First-principles data

Task: estimate the PBEsol+D3(BJ) result for In2PSb in I-42d.
Answer: theoretical energy band gap 0.0 eV

Task: estimate the DFT (r2SCAN) result for MgS$_3$Se$_3$Zn$_5$ in P3m1, #156 (remark: without LO-TO splitting).
Answer: ω$_{max}$(Γ) 385 cm^-1

Q: What does DFT-PBEsol give for AlC$_2$Hf in P4/mmm, #123?
A: The enthalpy of formation is -0.1 eV atom⁻¹.

Q: What does OFR2 give for Sn3Ge2Si3 in P3m1 (at 1.5 GPa)?
A: The mean atomic volume is 25 A^3/atom.

Q: What does DFT-PBEsol give for Mo$_6$Ta$_4$TiZr in C2/m, #12?
A: The enthalpy of formation is -0.1 eV atom⁻¹.

Q: What does DFT (r2SCAN) give for AlLaSn$_2$ in P$\bar{3}$m1, #164?
A: The mean atomic volume is 28 A^3/atom.

Task: estimate the MACE-MPA-0+D3(BJ) (machine-learned potential) result for H$_2$S$_3$SeY$_2$ in Pm, #6.
Answer: arithmetic mean of the Voigt and Reuss shear moduli 15.78 GPa, isotropic Young's modulus in the Voigt–Reuss–Hill (VRH) scheme 40.13 GPa, highest Γ-point phonon frequency of the simulation cell 2529 cm^-1, mixing enthalpy with respect to Pmn21 YHSe$_2$ and Pmn21 YHS$_2$ 4.478 meV per atom and Voigt-Reuss-Hill Poisson ratio ν$_{VRH}$ 0.272

Task: estimate the PET-OMat-S (machine-learned potential) result for BaCa$_2$Mg in Fm$\bar{3}$m, #225 (remark: without LO-TO splitting).
Answer: ω$_{max}$(Γ) 137 cm^-1

Q: What does DFT (LDA) give for CaGaSrZn in F$\bar{4}$3m, #216?
A: The density of states within about 0.2 eV of the Fermi energy is 0.660 states/eV per atom.

Task: estimate the MS2 result for Ti4C2SbTe in P-6m2 (on the lattice of Hf4C2SbTe).
Answer: density of states within about 0.2 eV of the Fermi energy 0.616 states/eV per atom

Task: estimate the PET-OMat-S (machine-learned potential) result for Ni2SnPb7 in C2.
Answer: highest Γ-point phonon frequency of the simulation cell 164.6 cm^-1

Task: estimate the DFT (r2SCAN) result for LaNRu$_2$Si$_2$ in I4/mmm, #139 (uniaxial strain ∥ [110]: +3%).
Answer: mean atomic volume 16 A^3/atom